When Ca2FeTaO6 in I4/m is calculated with DFT (PBE) (remark: not the ground state), the largest single-site spin moment (m$_{max}$) is 4.002 μB.
We ran DFT (PBE) on cubic Cr$_4$Ir$_7$Ge$_6$ in Im$\bar{3}$m and found that its largest single-site spin moment (m$_{max}$) is 3.180 μB.
We ran r2SCAN meta-GGA on tetragonal PbVO$_3$ in P4mm (+2.25% biaxial strain in (001), no Poisson relaxation) and found that its largest single-site spin moment (m$_{max}$) is 1.001 μB, its energy relative to the unstrained structure is 10.20 meV/atom and its average in-plane normal stress (+ tensile, − compressive) is 5.460 GPa.
We ran DFT-LDA on rhombohedral manganese selenide (MnSe) in R$\bar{3}$m (biaxially strained by +2% in the (11$\bar{2}$0) plane) and found that its largest single-site spin moment (m$_{max}$) is 3.935 μB, its Γ-point frequency of the computational cell's topmost phonon branch is 182.9 1/cm, its energy relative to the unstrained structure is 6.886 meV/atom and its average in-plane normal stress (+ tensile, − compressive) is 2.994 GPa.
When trigonal GdLuO$_3$ in P3m1 (using the GdScO$_3$ cell parameters) is calculated with DFT (PBEsol), the largest single-site spin moment (m$_{max}$) is 6.767 μB.
We ran DFT (PBEsol) on an ultrathin sheet of titanium tribromide (TiBr$_3$) and found that its largest single-site spin moment (m$_{max}$) is 0.790 μB.
We ran PBE+U on tetragonal Ni$_2$SeO$_4$ in P4$_1$22 and found that its largest single-site spin moment (m$_{max}$) is 1.770 μB.
When cubic Sr$_2$TiMnO$_6$ in Fm$\bar{3}$m is calculated with DFT (PBE) (remark: not the ground state), the largest single-site spin moment (m$_{max}$) is 2.659 μB.
When rhombohedral CuCoF$_3$ in R$\bar{3}$c is calculated with r2SCAN meta-GGA, the largest single-site spin moment (m$_{max}$) is 2.750 μB.
We ran DFT (PBE) on NaCl-type iron mononitride (remark: not the ground state; doubtful) and found that its largest single-site spin moment (m$_{max}$) is 1.988 μB, its ν$_H$ is 0.160, its polycrystalline longitudinal sound velocity is 5.015 km/s, its v$_t$ (polycrystal) is 3.190 km/s and its θ$_D$ from elastic constants is 516.7 K.
When orthorhombic Sr$_4$TiCr$_2$O$_{10}$ in Imm2 is calculated with r2SCAN meta-GGA, the largest single-site spin moment (m$_{max}$) is 2.020 μB.
When cubic CsKCrF$_6$ in F$\bar{4}$3m (using the CsKMoF$_6$ cell parameters) is calculated with DFT-LDA (remark: doubtful), the largest single-site spin moment (m$_{max}$) is 1.831 μB.
We ran PBE+U on hexagonal Rb$_2$CrSn$_3$O$_9$ in P6$_3$/mmc and found that its largest single-site spin moment (m$_{max}$) is 2.080 μB.
When RbCr4F13 in I-4 is calculated with PBE+U, the largest single-site spin moment (m$_{max}$) is 2.920 μB.
When SrBaRu2O6 in Fm-3m (-4.5% biaxial strain in the (001) plane, other dimensions held) is calculated with AM05 (remark: doubtful), the largest single-site spin moment (m$_{max}$) is 0.000 μB.
When RbFeF4 in P4/mmm (+3% biaxial strain in the (001) plane) is calculated with DFT (PBEsol) (remark: doubtful: the result may have an error that comes from the set-up or the analysis), the largest single-site spin moment (m$_{max}$) is 3.733 μB.